Computed values

HSE06 gives Pb substituting for Si in high-pressure clinoenstatite (MgSiO3) (C2/c) (25% Pb) a theoretical widest gap near the Fermi level of 3.713 eV and a theoretical gap between filled and empty levels of 3.713 eV. Measurements on undoped MgSiO3 (enstatite, Pbca) find a band gap of 8.8 eV (300 K, normal-incidence specular reflectance).
HSE06 gives neutral antisite arsenic on the indium sublattice (site 1 of 5) in triclinic Al1 As4 In5 Sb2 (P1, no. 1) (24-atom host supercell) a theoretical widest gap near the Fermi level of 0.200 eV and a theoretical gap between filled and empty levels of 0.200 eV.
HSE06 gives a sheet of ordered MoS0.5Se1.5 a theoretical widest gap near the Fermi level of 2.084 eV and a theoretical gap between filled and empty levels of 2.084 eV.
SCAN0 gives tellurium replacing sulfur (site 4 of 4) in monoclinic silver sulfide (AgS2) (Cc, no. 9) (substitution level 1/24) a theoretical widest gap near the Fermi level of 2.802 eV and a theoretical gap between filled and empty levels of 2.802 eV.